Simulation summary

ωB97M-V//ωB97X-D3(BJ) predicts that the gas-phase dissociation NiMe2(cod)⁺ (rearranged) → NiMe2⁺ + cod (cod: 1,5-cyclooctadiene) (remark: not checked against measurements) has a dissociation energy at 0 K of 4.13 eV.